Si–O bond cleavage in the silicon cluster model SiH2(SiH3)-OH by H3PO4 in aqueous solution, 3 further explicit waters, etchant at 1 mol/L, associative path | ωB97M-V/SMD//B3LYP-D4 (remark: this method missed its lab check) | Gibbs free energy barrier at 25 °C (largest rise from the reactants or any preceding minimum): 52.8 kJ mol⁻¹ | decadic logarithm of the Eyring–Polanyi rate per bond in s⁻¹ at 25 °C with etchant at 1 mol dm⁻³: 3.5 | log10 of the dilute-limit bimolecular TST rate constant per bond in M⁻¹ s⁻¹ at 25 °C: 3.5